First-principles data

Compound & Space group & System & Functional & WF [eV] \\
\hline
Mn$_{3}$Au$_{11}$ & #12 & (001) surface plane, Au-terminated, with Au, Mn, Au, Au, Au, Au, Mn, Au, Au, Au and Mn beneath & DFT (r2SCAN) & 4.85 \\
Li$_{2}$BaSi & #59 & (011) surface plane, LiBa-terminated, with Si beneath & DFT (r2SCAN) & 1.77 \\